First-principles data

AgCuI2 (I-42d) | r2SCAN+rVV10 | volume 30.4 Å³/atom
TaRh2Zn (I4/mmm) | r2SCAN meta-GGA | volume 14.5 Å³/atom